Calculated properties

RbAg$_2$FeV$_2$O$_8$ (space group P-3), neutral Fe$_{i}$, 42-atom cell, from the pure elements; vdW-DF2 (remark: not the ground state; doubtful: it includes the strain energy of another functional's geometry); formation energy: 1.74 eV
InGa$_3$Al$_2$N$_6$ (space group P2), neutral V$_{Ga}$ (site 2 of 2), 24-atom cell, from the pure elements; SevenNet-0 (machine-learned potential); formation energy: 7.25 eV
Co2Ni2InSb (space group P-6m2), neutral Ni vacancy (next to 6 Co, 3 In and 2 Sb), 36-atom cell, from the pure elements; PBEsol (remark: not the ground state); formation energy: -0.46 eV
arsenic monosulfide (AsS) (space group C2/m), neutral F$_{i}$, 36-atom cell, As-rich; r2SCAN+D3(BJ) (remark: doubtful: it relaxed to a cell whose proportions differ from the given one's by over 8%); formation energy: -2.57 eV
In$_2$Al$_2$PSb$_3$ (space group P-4m2), neutral V$_{P}$, 32-atom cell, from the pure elements; PBEsol+D3 (remark: doubtful: it includes the strain energy of another functional's geometry); formation energy: 2.30 eV
Y2Ni4CuP3 (space group P-4m2), neutral Y-on-Cu antisite, 40-atom cell, from the pure elements; PBEsol; formation energy: 1.20 eV
Cd$_3$ZnSe$_2$Te$_2$ (space group R3m), neutral V$_{Se}$ (site 1 of 2), 32-atom cell, from the pure elements; HSE06 (remark: doubtful: it includes the strain energy of another functional's geometry); formation energy: 3.28 eV
In$_3$Ga$_3$Se$_8$ (space group R-3m), neutral Ga$_{Se}$ (next to 1 Ga and 3 In), 28-atom cell, from the pure elements; revTPSS (remark: doubtful: it includes the strain energy of another functional's geometry); formation energy: 1.60 eV
Ag$_2$CuAl (space group P2/m), neutral C$_{i}$, 32-atom cell, from the pure elements; PBEsol; formation energy: 2.52 eV
FrSrF$_3$ (space group Pm-3m), neutral V$_{F}$, 35-atom cell, from the pure elements; r2SCAN; formation energy: 6.52 eV
Cu$_2$CdGeS$_2$Te$_2$ (space group Fmm2), neutral S$_{i}$, 32-atom cell, from the pure elements; HSE06 (remark: doubtful: it includes the strain energy of another functional's geometry); formation energy: 1.50 eV
zirconium tungstate (ZrW$_2$O$_8$) (space group Pmn2$_1$), neutral V$_{W}$ (site 2 of 2), 44-atom cell, from the pure elements; PBEsol; formation energy: 12.95 eV